Computed values

## H-covered Si(110) with one adatom bound to each topmost Si, etch step (*Si)(*SiH)SiF2 + HF(g) + NH3(g) → (*SiH)SiF3 + *SiH + NH3(g) (HF breaking the Si-Si back bond, with NH3 as the proton's relay; once the site has reacted with 1 HF), supercell cross-section 1.25 nm²
r2SCAN+rVV10 results
d(Si–F) of the new bond in the product: 1.59 Å
d(Si–H) of the new bond in the product: 1.49 Å

## added Ru atom in a-HfO2, cell average, taking the minimum-energy configuration from each cell
HSE06 on r2SCAN geometries results
remark: not checked against measurements; a learned potential made the glass
ε(4+/3+) − Ev: 1.74 eV
ε(3+/2+) − Ev: 2.24 eV
ε(2+/+) − Ev: 3.18 eV
ε(+/0) − Ev: 3.25 eV
ε(0/-) − Ev: 4.53 eV

## H-transfer step from adsorbed CCHCHCHCHC to the Ru(0001) surface, CCHCHCHCHC* → CCHCHCCHC* + H*
r2SCAN+rVV10//rev-vdW-DF2 results
remark: the same calculation in rev-vdW-DF2 missed its lab check
activation energy from the adsorbed reactant: 0.50 eV

## shorted metal-insulator-metal capacitor with NiSi2(110) electrodes and a wurtzite AlN(0001) dielectric, 8 cation planes thick, fluorite-type NiSi2 strained to fit the film, abrupt single-domain model, planes counted from the interface that the polarization points away from
r2SCAN+rVV10 results
remark: not checked against measurements; an electrode reconstructed
mean cation Bader charge q_Bader in cation plane 7: 2.40 e
mean cation Bader charge q_Bader in cation plane 8: 2.29 e